P-doped silica glass (PSG, atomic P/Si = 1/8, Si32P4O74 supercell), reaction P=O + H2 → P(H)-OH of one molecule with one P=O bond, at one 1.45 Å bond picked as typical, with the attacked P bonded to O at 1.45, O at 1.57, O at 1.58 and O at 1.58 Å, and the double bond's O to 1 P, in the product | r²SCAN+rVV10 (remark: the glass is a bond-switching model) | net charge on the attacked P by Bader partitioning: 3.56 e | Bader charge of the double-bond O: -1.39 e | partial charge (Bader) on the attacking H of the molecule: -0.54 e | Bader charge on the transferred H atom: 0.65 e
B/P co-doped amorphous silica (3 B and 2 P per 14 Si, Si28B6P4O75 supercell), reaction P=O + H2 → P(H)-OH of one molecule with one P=O bond, at one 1.45 Å bond picked for a low product, with the attacked P bonded to 4 O, and the double bond's O to 1 P, in the product | r²SCAN+rVV10 (remark: the glass is a bond-switching model) | net charge on the attacked P by Bader partitioning: 3.55 e | Bader charge of the double-bond O: -1.37 e | partial charge (Bader) on the attacking H of the molecule: -0.53 e | Bader charge on the transferred H atom: 0.65 e